First-principles data

Formula & Symmetry & Functional & Result \\
\hline
GaAlB2N4 & R3m & MACE-MPA-0 (machine-learned potential) & lowest optical phonon at the zone centre (negative if imaginary) 110.2 cm⁻¹ \\
Sr$_2$InO$_3$Cl & P4/nmm & MACE-MPA-0+D3(BJ) (machine-learned potential) & volume 17.5 Å³ per atom \\